Computed values

Cd2Pb3S2Te3 (R3m) | r2SCAN+rVV10 | volume: 36 Å³/atom
tetragonal HfMo$_{2}$CN$_{2}$ (No. 107) | MACE-MPA-0 (machine-learned potential) | volume: 11 Å³/atom